We ran HSE06 ΔSCF on r2SCAN geometries on S on O's site next to interstitial F in α-quartz SiO2 in P3221 (charge -1, atom: Si with 3 O at 1.63 to 1.65 Å, 1 F at 1.68 Å and 1 S at 2.30 Å, 1.7 Å from the defect) (remark: such values missed their lab check; the frozen core may make Si's shifts 10 to 20% too large) and found that its Si 2p core-electron binding energy shift (ΔCEBE) relative to the pristine lattice is -1.43 eV.
We ran B3LYP-D4/C-PCM with no outer waters on the aqueous [Ta(H₃SiO₄)₂(OH)₃(H₂O)] complex (distorted octahedral, singlet, ligand bound by 2 O, protonated at O ×6; ligand, in any protonation state: silicate) and found that its shortest Ta–O_lig distance is 1.956 Å, its longest bond length from Ta to the ligand's O is 1.972 Å, its minimum tantalum–oxygen bond length to an OH ligand is 1.913 Å, its maximum Ta–OH bond distance is 1.984 Å and its tantalum–water bond length is 2.338 Å.
We ran r2SCAN+rVV10 on polar orthorhombic (Pca21) HfO2 with Er on 6.25% of the cation sites and compensating vacancies on 1.56% of the O sites ((001) film at -2% biaxial strain, one quasi-random Hf30Er2O63 cell) and found that its ρ is 10.673 g/cm³ and its effective polar vibrational mode frequency is 323 cm⁻¹.
We ran scalar-relativistic Hartree-Fock on an isolated pair of neutral Ga and Sb atoms (lowest electronic state found, spin-unrestricted) (remark: unlike r2SCAN's) and found that its net number of unpaired spins at a separation of 0.4 Å is 2, its net number of unpaired spins at a separation of 0.6 Å is 2 and its net number of unpaired spins at a separation of 2 Å is 2.
We ran scalar-relativistic MP2 on an isolated pair of neutral Ca and Cr atoms (lowest electronic state found, relative to the separate atoms) (remark: not checked against measurements; far from CCSD(T), as second order isn't enough) and found that its interatomic potential at 1.3 Å is 18.04 eV, its interatomic potential at 1.4 Å is 11.88 eV and its interatomic potential at 1.8 Å is 3.508 eV.
We ran PBEsol ΔSCF on r2SCAN+rVV10 geometries on an O atom (bonded to C and Al, and to Al of the surface) of intact adsorbed AlMe2(OiPr) on RuAl(110) (clean surface) (coverage 1.00 per nm²) (remark: its lab check passed, but had no case like this; at best metastable, as a reacted form is lower) and found that its Fermi-referenced O 1s XPS binding energy calibrated to a single measured peak is 531.66 eV.
We ran ωB97M-V//ωB97X-D3(BJ) on the gas-phase dissociation GeF4(NHMe2) → GeF3(NHMe2) + F (remark: not checked against measurements) and found that its BDE at 0 K is 5.28 eV.
We ran HSE06-D3(BJ)//r2SCAN+rVV10 on the reaction SiH4(g) + H* → SiH3* + H2(g) (exchange with a surface group; the molecule's Si atom gives one of its own H atoms to the leaving group, and takes the surface's) at a surface Si atom that is rebonded to a step on hydrogen-terminated Si(001)-2×1 surface with SB steps in the rebonded configuration (4.73 nm² cell) (remark: not checked against measurements) and found that its adsorption energy before reaction (negative if bound) is -0.28 eV, its E_rxn (separated products vs. separated reactants) is -0.27 eV, its reaction energy excluding product desorption (separated reactants to adsorbed products) is -0.34 eV and its E_des of the gaseous product is 0.07 eV.
When the reaction Ta(NtBu)(NMe2)3 → Ta(NtBu)(NMe2)2* + NMe2* (Ta(NtBu)(NMe2)3 = (tert-butylimido)tris(dimethylamido)tantalum) at a full inhibitor layer of (dimethylamino)trimethylsilane (bound by SiMe3(NMe2) → SiC5H14N* + ½ H2; 2.0 per nm²) on bare W(110) (1.48 nm² cell) is calculated with r2SCAN+rVV10 (remark: the inhibitors move aside, over an unknown barrier), the Bader charge of the reacting W atom at the transition state is 0.22 e, the Bader charge of the reacting Ta atom at the transition state is 2.41 e and the Bader charge of the reacting N atom at the transition state is -1.15 e.
When Pca2₁ Hf₀.₅Zr₀.₅O₂ with 6.25% Ce on the cation sites ((111) film at +2% biaxial strain, one quasi-random Hf15Zr15Ce2O64 cell, uniform polarization reversal with oxygen crossing the cation planes, through Pbcm) is calculated with GGA-PBEsol (remark: not checked against measurements), the polarization reversal barrier is 161.8 meV per formula unit, the relative energy of the reversed state (initial state = 0, dopants not redistributed) is -6.2 meV per formula unit and the ½ΔP on switching, c-axis component is 72.1 μC/cm2.
When an In atom (bonded to 5 O at 2.06 to 2.25 Å) in a-InGaZnO₄ at a low density of 5.24 g/cm³ (defect-free, quenched sample 7) is calculated with LAK on r2SCAN geometries (remark: such values missed their lab check, which had only other elements; a learned potential made the glass), the ¹¹⁵In nuclear quadrupole coupling constant (C_Q) is 182 MHz.
When an O atom (bonded to 1 In, 2 Ga and 1 Zn at 1.85 to 2.37 Å) in a-InGaZnO (In:Ga:Zn = 2:2:1) (defect-free, quenched sample 7) is calculated with LAK on r2SCAN geometries (remark: such values missed their lab check; a learned potential made the glass; the sign means little, as η is near 1), the ¹⁷O quadrupolar coupling constant C_Q is 3.30 MHz.
We ran GGA-PBEsol on Pt-vacancy-assisted migration of Pt-site Mg in face-centered cubic platinum (path: the lowest for long-range travel) (remark: a rival form or path lies close; this method missed its lab check) and found that its Em(ΔV/V0 = -1.5%, hydrostatic strain) is 1.418 eV, its Em(ΔV/V0 = +1.5%, hydrostatic strain) is 1.248 eV, its diffusion barrier with -2% equibiaxial strain applied in the (111) plane (most favourable orientation) is 1.305 eV, its diffusion barrier with +2% equibiaxial strain applied in the (111) plane (most favourable orientation) is 1.170 eV, its minimum hopping barrier among orientations at ε = -1% under uniaxial stress σ ∥ [100] is 1.281 eV and its minimum hopping barrier among orientations at ε = +1% under uniaxial stress σ ∥ [100] is 1.221 eV.
We ran HSE06 on r2SCAN geometries on an O atom (bonded to 2 In and 2 Zn; 2.87 Å from the defect) at an O vacancy holding one H (charge -1; as H on metal; the missing O was bonded to 3 In and 1 Zn; nearest metals Ga at 1.7 Å, In at 1.7 Å, In at 2.5 Å, In at 2.9 Å and Zn at 3.2 Å) in a-InGaZnO (In:Ga:Zn = 4:1:1) (remark: such values missed their lab check; a learned potential made the glass; metals trap two of the electrons, and in HSE06 such forms are almost never as stable as charge +1) and found that its ¹⁷O quadrupolar coupling constant C_Q is 2.53 MHz.
When the reaction [C6H6N]* + TiCl4 → Cl* + [C6H6N]TiCl3 at a full inhibitor layer of aniline (bound by aniline + OH* → C6H6N* + H2O; 2.7 per nm²) on amorphous TiO2 with 4.1 OH per nm² (1.46 nm² cell, gas at 10 Pa) is calculated with transition-state theory on rev-vdW-DF2//r2SCAN+rVV10 (remark: not checked against measurements; a lower path may exist; from a constrained structure, not a true saddle; in the adsorbed product the ligand only bridges to the surface; one patch of a glass that a learned potential made; the products lie above the transition state; the top may be a constrained point on the way into the layer; with estimated vibrations), the log10 of the net rate per site in s⁻¹ at 150 °C, ignoring competing reactions is -2.0, the log10 of the net rate per site in s⁻¹ at 250 °C, ignoring competing reactions is 0.8 and the log10 of the net rate per site in s⁻¹ at 350 °C, ignoring competing reactions is 2.4.
We ran HSE06 ΔSCF on a C atom (bonded to 1 C at 1.60 Å and 3 Si at 1.88 to 1.92 Å; 1.2 Å from the defect's centre; 1.3 Å into the 4H-SiC from the interface at the Si face (0001) of 4H-SiC) at a regular C-C bond with added H (charge -1; 0.5 Å into the 4H-SiC from the interface at the Si face (0001) of 4H-SiC) in a stack of model 4 of the polar SiO₂/4H-SiC interfaces (remark: atoms' shifts narrowly missed their lab check; one small model of the interface; the named bond stays whole, and another breaks) and found that its shift in the carbon 1s core-electron binding energy from its mean inside the pristine 4H-SiC is 0.06 eV.
When Al-site Si in the Σ5 (310)/[001] symmetric tilt GB of NiAl with the CsCl structure (1.29 solute atoms per nm²) is calculated with r²SCAN, the shortest Si-Ni contact is 2.31 Å, the shortest Si-Al contact is 2.50 Å and the increase in normal expansion over the pure, solute-free grain boundary is -0.03 Å.
We ran LAK on r2SCAN geometries on an O atom (bonded to 4 In; 3.71 Å from the defect) at an O vacancy holding one H (charge +1; as H on metal; the missing O was bonded to 3 In and 1 Zn; nearest metals Zn at 2.0 Å, In at 2.2 Å, In at 2.2 Å, In at 2.7 Å and Zn at 3.3 Å) in a-InZnO (In:Zn = 1:1) (remark: such values missed their lab check; a learned potential made the glass) and found that its ¹⁷O quadrupolar coupling constant C_Q is 5.76 MHz.
When single Sn atom on freestanding monolayer 1H-MoS₂ with a V_Mo defect is calculated with RPBE on r2SCAN+rVV10 geometries (remark: not checked against measurements; a trap on the path costs more to leave; leaving the opening costs more), the trans-sheet penetration energy barrier measured from the as-landed position is 0.79 eV.
We ran r2SCAN on r2SCAN+rVV10 geometries on a free-standing (11-20) film of 10 cation layers cut from wurtzite (P63mc) AlN (with 3 H2O taken up on each face per 27 Å² cell) (remark: the same calculation in r2SCAN+rVV10 missed its lab check) and found that its γ_surf (mean of both faces, relative to the crystal and free H2O at 0 K) is -2.45 J m⁻² and its average adsorption energy E_ads per H₂O molecule, referenced to the clean slab (negative if favourable) is -2.773 eV.
We ran RPBE//rev-vdW-DF2 on trititanium pentaoxide in C2/m (remark: not checked against measurements) and found that its Gibbs free energy of formation at 200 °C from solid Ti and O₂ gas at 1 bar (harmonic approximation) is -2.463 eV per atom, its Gibbs free energy of formation at 300 °C from solid Ti and O₂ gas at 1 bar (harmonic approximation) is -2.404 eV per atom and its Gibbs free energy of formation at 400 °C from solid Ti and O₂ gas at 1 bar (harmonic approximation) is -2.345 eV per atom.
When tetragonal (P42/nmc) HfO2 with Sb on 18.8% of the cation sites and compensating vacancies on 4.69% of the O sites (stress-free, one quasi-random Hf26Sb6O61 cell) is calculated with r2SCAN+rVV10 (remark: not checked against measurements; the tetragonal cell is distorted, and is tetragonal only on average), the bulk modulus K (VRH) is 176 GPa and the shear modulus (Voigt–Reuss–Hill average) is 73 GPa.
We ran r2SCAN-D4//PBE0-D3(BJ) on the gas-phase reaction CoCp(C2H4)2 → CoCp(C2H4) + C2H4 (remark: this method missed its lab check) and found that its reaction enthalpy for bond cleavage at 298 K is 107.2 kJ/mol.
We ran CCSD(T)//ωB97X-D3(BJ) on the gas-phase dissociation InH2(AsH3) → InH2 + AsH3 (remark: not checked against measurements) and found that its BDE at 0 K is 0.25 eV.
When one chromium atom on a suspended hexagonal BN single layer with a four-atom nanopore centred on a missing B site, its three neighbours also missing (at its deepest site) is calculated with r2SCAN+rVV10, the perpendicular distance from the mid-plane of the sheet is 0.00 Å, the Bader effective charge of Cr, positive for electron loss is 0.83 e, the μ_Cr (Hirshfeld) is 3.98 Bohr magnetons, the net magnetic moment (spin) is 4 Bohr magnetons and the closest Cr–B distance is 2.31 Å.
When the reaction Al(hfac)(CH3)2* → Al(hfac)(CH3)* + CH3* on Rh(111) (hfac: hexafluoroacetylacetonate) is calculated with RPBE//rev-vdW-DF2 (remark: the barrier may be far too high, as the path may not begin at the reactant's lowest pose; the path may not begin at the reactant's pose), the saddle-point energy with respect to the gaseous reactant is 0.59 eV.
When a substitutional Mg impurity at the Zn site paired with a Zn vacancy defect in zincite (zinc monoxide) (charge 0, spin 1, about C1 symmetry, nucleus: Zn with 4 O at 1.94 to 2.01 Å, 5.31 Å from the atom with the most spin) is calculated with r2SCAN on HSE06 geometries (remark: the isotropic part lacks core polarization), the isotropic hyperfine coupling constant of ⁶⁷Zn is -9.44 MHz and the axial hyperfine parameter b(⁶⁷Zn) (where A∥ = a + 2b) is -0.94 MHz.
We ran B2GP-PLYP-D3(BJ)//ωB97X-D3(BJ) on the gas-phase ion-pair formation e⁻ + Zr(NH2)2(NMe2)2 → Zr(NH2)2(NMe2)⁺ + NMe2⁻ + e⁻ (remark: not checked against measurements) and found that its thermodynamic threshold (T = 0 K) is 8.83 eV.
When scandium-on-silicon-site plus silicon monovacancy pair in scandium monosilicide in Cmcm is calculated with PBEsol + transition-state theory with r2SCAN vibrations (remark: the same calculation in r2SCAN missed its lab check on diffusion in compounds), the lg D of the migrating defect in the [001] direction (c axis), D in cm² s⁻¹, 300 °C is -17.6.
We ran PBEsol + a Boltzmann size-effect model on 4H-metallic silver (averaged over orientations, single crystal with fully diffuse surfaces) and found that its 295 K resistivity of a 5 nm-thick film is 8.61 μΩ cm, its 295 K resistivity of a 10 nm-thick film is 5.52 μΩ cm, its 295 K resistivity of a 20 nm-thick film is 3.78 μΩ cm and its 295 K resistivity of a 50 nm-thick film is 2.60 μΩ cm.
We ran r2SCAN+rVV10 on a 6-atom Mo cluster on hydroxylated monoclinic HfO2(-111), with 2.3 terminal OH and 2.3 bridging OH per nm² (lowest flat-lying form) (remark: the flat form isn't level) and found that its r_min(Mo-Mo) within the cluster is 2.15 Å, its distance to the nearest surface O atom is 2.05 Å, its Bader charge transfer from the cluster to the support (positive when the cluster loses electrons) is 0.82 e, its μ_spin(cluster), Hirshfeld is 0.1 Bohr magnetons and its energy to detach the cluster from the support with its shape held frozen (positive if bound) is 6.04 eV.
When F at the Σ3 (110) twist grain boundary in bcc Mo (interstitial, 1.19 solute atoms per nm²) is calculated with LAK + Landauer transport (remark: the same calculation in r2SCAN missed its lab check on pure metals' clean boundaries; may not be converged), the RA_doped − RA_clean is 0.143 fΩ m², the specific resistance is 0.935 fΩ m², the 1 − T̄ (T̄ = mean electron transmission probability) is 51.0 % and the Landauer conductance divided by cross-sectional area is 0.5453 ×10¹⁵ S/m².